When a Mn_Ga-v_N pair in wurtzite GaN (charge 0, spin 5/2, about Cs symmetry, nucleus: Ga with 4 N at 1.94 to 1.97 Å, 5.13 Å from the atom with the most spin) is calculated with DD-PBE0 on HSE06 geometries (remark: the isotropic part lacks core polarization), the isotropic hyperfine parameter a(⁶⁹Ga) is 4.93 MHz and the ⁶⁹Ga anisotropic hyperfine parameter b (A∥ = a + 2b) is 0.56 MHz.
We ran PBE0-D3(BJ)//ωB97X-D3(BJ) on the MoBr₄···SiH₃N(CH₃)₂ reactant complex on the gas-phase ligand-exchange pathway to Mo(N(CH₃)₂)Br₃ + SiH₃Br (triplet state) (remark: not checked against measurements) and found that its ΔH(298 K) relative to separated reactants is -72.0 kJ/mol.
When wurtzite Zn₀.₆₇Mg₀.₃₃O with tin substituted on 4.17% of cation sites and a compensating cation-vacancy concentration of 4.17% of cation sites (stress-free, single Zn₂₈Mg₁₆Sn₂O₄₈ special quasirandom structure, lowest-barrier path found without constraints for polarization reversal in 48 formula units) is calculated with PBEsol (remark: not checked against measurements), the polarization switching barrier is 17.6 meV per formula unit.
We ran LAK on r²SCAN geometries on a Ga atom (bonded to 4 O; 3.66 Å from the defect) at an O vacancy (charge 0; the missing O was bonded to 2 Ga and 1 Zn; nearest metals Ga at 1.6 Å, Zn at 1.7 Å, Ga at 2.2 Å, Ga at 2.6 Å and In at 3.3 Å) in amorphous oxide with a metal composition of In:Ga:Zn = 1:4:1 (remark: such values missed their lab check; a learned potential made the glass) and found that its NQCC C_Q for Ga-71 is 11.2 MHz.
We ran RPBE on r²SCAN geometries on W solute in TaN in P-62m (element-rich limits at μi = μi(pure element) or where a vacancy formation energy reaches zero, other compounds neglected) (remark: the same calculation in r2SCAN missed its lab check; may not be converged with the cell's size; this route is in doubt) and found that its Ta-rich equilibrium activation enthalpy of diffusion via V_Ta, with its most stable site as the zero of energy is 5.96 eV and its equilibrium Ea for Ta-vacancy-assisted diffusion from the ground-state site, N-rich is 3.99 eV.
We ran HSE06 on r²SCAN geometries on sulfur-doped In₂O₃ (Ia-3) with [S_O] = 1.9×10²¹ cm⁻³ (4.17% of that sublattice) (neutral dopants on a regular lattice, r2SCAN cell of the dopant-free crystal, SOC off) (remark: not checked against measurements) and found that its calculated band center of the S p-derived in-gap state above the valence band edge is 0.48 eV, its calculated lower edge of the S p gap level relative to the VBM is 0.46 eV, its calculated upper edge of the S-p gap band vs. VBM is 0.50 eV, its S p gap-state occupancy is 100 % and its S localization of the in-gap S-p level is 30 %.
When the etch step (*O)3SiF + Cl2(g) → (*O)2SiClF + *OCl (Cl2 breaking the Si-O back bond) on hydroxylated α-cristobalite SiO₂(101) (4.9 OH/nm², single silanols) (in-plane cell area of 1.63 nm²) is calculated with RPBE//r²SCAN+rVV10 (remark: r2SCAN+rVV10 missed its lab check on barriers; a lower path may exist), the E_act (adsorbed reactants → TS) is 3.65 eV, the transition-state energy relative to the separated reactants is 3.73 eV, the reverse barrier height is 0.94 eV and the overall forward barrier (maximum energy rise between any two states in reaction order) is 3.73 eV.
When C on O's site next to Mg on Hf's site in monoclinic HfO2 in P21/c (charge +1, spin 1/2, on the O site with 3 Hf at a mean 2.08 Å, about C1 symmetry, nucleus: O with 1 C at 1.43 Å, 2 Hf at 2.19 to 2.21 Å and 1 Mg at 2.46 Å, 1.43 Å from the atom with the most spin) is calculated with PBEsol on HSE06 geometries, the a_iso(¹⁷O) is -4.16 MHz, the anisotropic part b of the ¹⁷O hyperfine interaction (A∥ = a_iso + 2b) is -16.5 MHz, the eQV_zz/h at the ¹⁷O nucleus is -6.76 MHz and the Voronoi atomic spin population ρ is 0.100 electrons.
We ran LAK on r²SCAN geometries on an In atom (bonded to 5 O at 2.07 to 2.24 Å) in amorphous In-Zn mixed oxide with a molar In-to-Zn ratio of 5:1 (undefected host, quenched structure no. 6) (remark: such values missed their lab check, which had only other elements; a learned potential made the glass) and found that its indium-115 quadrupolar coupling C_Q is 318 MHz.
When interstitial He in WC in P-6m2 (most stable site, He next to 3 W and 6 C) is calculated with r2SCAN, the energy quantum of the softest of the three localised helium vibrations with the host held fixed is 32 meV, the energy quantum of the second-highest of the three localised helium vibrations with the host held fixed is 117 meV and the highest vibrational mode energy ħω of He (host atoms fixed) is 117 meV.
We ran LDA on wurtzite ZnO doped with 8.33% Be on the cation sites ((0001) film, 0% biaxial strain, Zn₄₄Be₄O₄₈ SQS cell, homogeneous polarization switching via the h-BN-like structure) (remark: the same calculation in r2SCAN+rVV10 missed its lab check; real films switch at far lower fields) and found that its intrinsic coercive field from the maximum slope of the switching path, forward is 33.0 MV/cm and its ideal coercive field from the steepest point of the switching energy profile, backward is 33.2 MV/cm.
We ran ωB97M-V/SMD//B3LYP-D4 on Si-H bond oxidation by aqueous peracetic acid (Si cluster model SiH(SiH₃)F-H) (3 additional explicit water molecules, 1 M etchant, stepwise oxidation) (remark: this method missed its lab check; the change with temperature is unreliable) and found that its Gibbs free energy of activation ΔG‡ at 80 °C for the greatest climb from the reactants or any previously reached minimum is 94.9 kJ/mol and its log10 of the Eyring rate constant per bond (s⁻¹) at 80 °C and 1 M etchant is -1.2.
When Ru substituting for Si at the coincidence interface of C54 TiSi2(001) with Ru(0001) (0.79 nm²/solute atom, surface cells 1:3, twist θ = 29.9°, ε(Ru) = 2% and 1.4%, a < b < c) is calculated with RPBE (remark: not checked against measurements; an idealized interface, with no sites tried inside the Ru), the energy change on moving the solute from a substitutional site in bulk TiSi₂ to the most stable segregation site is -0.83 eV.
When the second transition state of the Si-N bond-breaking wet-etch reaction between aqueous H₃PO₄ and Si(NHSiH₃)(NH₂)₂-NH₂ (SiN_x cluster model) (3 further explicit waters, etchant at 1 mol/L, associative path; at this point: 2 H transfers) is calculated with B3LYP-D4/C-PCM, the interatomic distance r(Si-N) for the bond to the departing group is 1.769 Å.
When the aqueous oxidation of the Si-Si bond of SiF3-SiH2BH3⁻ (a cluster model of boron-doped silicon) by peracetic acid (3 additional explicit water molecules, 1 M etchant, stepwise oxidation) is calculated with LC-ωPBE-D3(BJ)/SMD//B3LYP-D4 (remark: this method missed its lab check), the Gibbs free energy of activation ΔG‡ at 25 °C for the greatest climb from the reactants or any previously reached minimum is 84.0 kJ/mol and the log10 of the Eyring rate constant per bond (s⁻¹) at 25 °C and 1 M etchant is -1.9.
When Ar migration by the interstitial mechanism in RuSi in Pm-3m (at rest Ar takes a site of Si and pushes that atom out) is calculated with r²SCAN+rVV10 on rescaled r²SCAN geometries (remark: not checked against measurements; the small cell strains the interstitial, raising its energy; the small cell strains the saddle, raising its energy), the classical energy barrier to three-dimensional migration (no ZPE) is 1.59 eV and the energy barrier to diffusion in 3D with zero-point vibrational energy from r2SCAN is 1.57 eV.
When a Mg_Si-Si_N pair in beta-Si₃N₄ (N site with 3 Si ligands, mean bond length 1.73 Å, net spin moment 1 μB when the charge is 0 and 0 μB when it is -1, metastable geometry at charge -1) is calculated with r2SCAN (remark: this method missed its lab check), the transition level ε(0/1−) measured from the VBM is 3.37 eV and the transition level ε(0/1−) measured down from the CBM is 1.62 eV.
When CH2F2 adsorbed on Rh(100) is calculated with rev-vdW-DF2, the change in zero-point energy upon adsorption is 0.02 eV, the Bader charge on the adsorbate (net) is -0.05 e, the ΔΦ upon adsorption (1 adsorbate per 1.16 nm²) is -0.39 eV and the highest harmonic vibrational frequency of the adsorbate is 3021 cm-1.
We ran r2SCAN on KTaO₃ in Pm-3m (cubic perovskite, (110)[1-10] shear, remaining stress components relaxed) (remark: past the first instability in r2SCAN) and found that its lowest phonon frequency at 1.4% shear strain (small-supercell wavevectors, translational modes excluded, negative if imaginary) is -3.23 THz, its lowest phonon frequency at 3.5% shear strain (small-supercell wavevectors, translational modes excluded, negative if imaginary) is -5.66 THz, its lowest phonon frequency at 7% shear strain (small-supercell wavevectors, translational modes excluded, negative if imaginary) is -8.46 THz, its lowest phonon frequency at 14% shear strain (small-supercell wavevectors, translational modes excluded, negative if imaginary) is -12.12 THz and its lowest phonon frequency at 24.5% shear strain (small-supercell wavevectors, translational modes excluded, negative if imaginary) is -14.80 THz.
When a threefold-coordinated Si with two Si and one O neighbours and a dangling bond, near the SiO₂/Si(001) interface (model 3) (0.7 Å into the Si from interface 2, total charge 0, reaction: Si• + H2O → Si-OH + H) is calculated with RPBE + transition-state theory with a kT/h prefactor (remark: one path at one site in one model; the bonds that change differ from those named; the released atom ends up bonded, not free; only one step of a longer route, starting from an intermediate; not checked against measurements), the base-10 logarithm of the reverse rate constant (s⁻¹) including zero-point energy at 125 °C is 3.8 and the base-10 logarithm of the reverse rate constant (s⁻¹) including zero-point energy at 400 °C is 7.8.
When the etch step *RuF4 + *F → RuF5(g) (the Ru is an adatom, and takes F from the terrace) on RuAl(110) with 9.0 F per nm² on its terrace (1.00 nm² cell) is calculated with RPBE//r²SCAN+rVV10 (remark: not checked against measurements; its electronic state is in doubt; other bonds change too; r2SCAN+rVV10's magnetism here may be an artefact; the initial surface has a lower form; the open-shell product is less sure), the net reaction energy after product desorption is 1.80 eV.
We ran CCSD(T) with measured sublimation enthalpies on the reaction Ir(hfac)(CO)2(g) + CH3CH2I(g) + 3/2 H2(g) → Ir(s) + 2 CF3CHO(g) + C2H2(g) + 2 CO(g) + CH4(g) + HI(g) (hfac: hexafluoroacetylacetonate) and found that its ΔH_rxn(298 K) is 3.29 eV.
We ran LDA on perovskite CaTiO3 with 1 Zn for Ti and 2 Ta for Ti in 8 formula units (lowest arrangement found, stress-free, space group P1, pseudocubic axes a ≤ b ≤ c) (remark: not checked against measurements; includes local shifts around the defects) and found that its mean polar displacement Δ_Ti along a is 0.008 Å, its average Ti polar off-centering along b is 0.000 Å and its c component of the average Ti polar displacement is 0.038 Å.
When bond scission in SiH₄* yielding SiH₃* + H* on Si-terminated NiSi₂(111) after adsorption of an additional 15.6 Si atoms nm⁻² (A = 1.15 nm²) is calculated with RPBE//rev-vdW-DF2 (remark: the reactant is unbound in this method, so this means little), the forward activation barrier from the adsorbed reactant is 0.99 eV.
We ran HSE06 on a C_O-Ge_Al pair in α-Al₂O₃ in R-3c (most favourable atomic arrangement for each defect charge) (remark: the supercell may bias an open shell's anisotropy; not checked against measurements) and found that its biaxial strain coefficient of the formation energy, (001) plane, tensile strain positive, charge state q = 0 is -195 meV/%, its lowest slope of formation energy vs. tensile strain among defect orientations, uniaxial stress along [100], charge 0 is -86 meV/% and its highest slope of formation energy vs. tensile strain among defect orientations, uniaxial stress along [100], charge 0 is -53 meV/%.
We ran r²SCAN+rVV10//rev-vdW-DF2 on MoOCl₄* → MoOCl₃* + Cl* over Si-terminated tetragonal MoSi₂(112) in the presence of 6.5 CH₃ per nm² (A = 1.24 nm²) (remark: the same calculation in rev-vdW-DF2 missed its lab check on clean surfaces' barriers; the surface itself rearranges; the layer rearranges into a higher form than its reference, and a lower one may exist; an adsorbed state may be short-lived; the layer has a lower arrangement that the search missed; the barrier may be too high, as the path starts above the reactants' lowest state; may include a further rebuilding of the surface) and found that its forward activation barrier from the adsorbed reactant is 0.63 eV.
When the attack of HF₂⁻ on SiF₃-OSn(OH)₃ (a cluster representing tin silicate) that breaks the Si–O bond in water (3 additional explicit H₂O, etchant at 1 mol L⁻¹, associative reaction path) is calculated with LC-ωPBE-D3(BJ)/SMD//B3LYP-D4 (remark: this method missed its lab check; includes the metal's uptake of water; the metal may hold too few waters; forms with a further bridge, which can be much lower, were left out), the relative Gibbs energy of the pre-reactive complex (25 °C, separated reactants as zero) is -46.9 kJ/mol, the Gibbs activation energy ΔG‡ of TS1 measured from the separate reactants (2 H transfers with formation of the Si-F bond, 25 °C) is -29.6 kJ/mol, the free-energy difference at 25 °C (first intermediate, an adduct, minus separated reactants) is -53.6 kJ/mol, the Gibbs energy ΔG at 25 °C of transition state 2 (2 hydrogen transfers) referenced to infinitely separated reactants is -33.5 kJ/mol, the relative Gibbs energy of the adduct INT2 (25 °C, separated reactants as zero) is -49.5 kJ/mol and the G_rel of TS3 (Si–O formation + H transfer, 25 °C, zero at isolated reactants) is -28.3 kJ/mol.
We ran r2SCAN on an O atom (bonded to 3 Ga; 2.56 Å from the defect) at an O vacancy holding one H (charge -1; as H on metal; the missing O was bonded to 4 Ga; nearest metals Ga at 1.4 Å, Ga at 1.8 Å, Ga at 2.3 Å, Ga at 2.5 Å and Ga at 3.3 Å) in amorphous In-Ga mixed oxide with a molar In-to-Ga ratio of 1:5 (remark: such values missed their lab check; a learned potential made the glass; it may ionize in a larger cell; metals trap two of the electrons, and in HSE06 such forms are almost never as stable as charge +1; the sign means little, as η is near 1) and found that its ¹⁷O quadrupolar coupling constant C_Q is -4.71 MHz and its ηQ is 0.90.
When Cl_i in a-Ga-Zn-O (Ga:Zn = 2:1) is calculated with HISS (remark: a learned potential made the glass; not checked against measurements; a lower hop is often missed; one hop doesn't show how mobile it is), the spread (standard deviation) across sites of the lowest one-hop diffusion barrier of Cl, charge -1 is 0.31 eV.
When diffusion of subsurface N toward the Pt(111) surface (N coverage 10.6 atoms/nm² (5 per cell), most weakly bound atom moving from its most stable subsurface site (depth ≤ 2.15 Å) to its most stable surface site, the rest staying adsorbed) is calculated with RPBE + harmonic transition-state theory on rescaled rev-vdW-DF2 geometries and vibrations (remark: not checked against measurements), the decimal logarithm of the rate constant k in reciprocal seconds at 200 °C is -0.3, the decimal logarithm of the rate constant k in reciprocal seconds at 300 °C is 2.0 and the decimal logarithm of the rate constant k in reciprocal seconds at 400 °C is 3.7.
When a C atom (bonded to 2 H and 2 C; one of 4 alike) of intact adsorbed HexSH on TiO₂(001) (anatase, hydroxylated, terminal OH at 4.7 nm⁻²) (at a coverage of 0.78/nm²) is calculated with HSE06 ΔSCF on r²SCAN+rVV10 geometries (remark: its lab check passed, but had no case like this; the real surface's full reconstruction is left out), the C 1s BE (vs. E_vac of the adsorbate-free surface, one-point calibration to experiment) is 289.88 eV.
When the band of the skeletal bend at N bonded to two C and Si (the higher in wavenumber of 2 such; one mode per cell) at the reacting site before the step O-H* + O-SiH2(NEt2)* → (O)2SiH2* + HNEt2 (earlier: SiH2(NEt2)2 binds at O-H and loses NEt2 as HNEt2) on a-InGaZnO₄ (6.9 OH/nm²) (simulation cell of 1.2 nm²) is calculated with r²SCAN+rVV10 (remark: one small patch, and a learned potential made the glass), the assigned motion's contribution to the vibrational band is 66 %.